formula & system & method & remark & base-10 logarithm of the per-site reverse rate constant in s⁻¹ at 300 °C and unit coverages \\
\hline
reaction Ir(C2H4)2(acac)* → Ir(CH3C(O)CHC(CH2)O)(C2H4)2* + H* on Ir(100) & acac: acetylacetonate & harmonic transition-state theory on optB88-vdW//rev-vdW-DF2 & the same calculation in rev-vdW-DF2 missed its lab check on barriers; a bond is so stretched that an adsorbate may be little more than its pieces; it probably has a faster way to split & -1.2 \\